Simulation summary

rhombohedral InGaSe2 (R3m), under uniaxial strain of +1.2% in the [11-20] direction by SevenNet-l3i5+D3(BJ) (machine-learned potential) => volume 27.0 Å³ per atom